Computed values

| Crystal | Space group | Theory | Formation energy per atom [eV atom⁻¹] |
|---|---|---|---|
| Au3Hf2Rh | #99 | TM | -0.6 |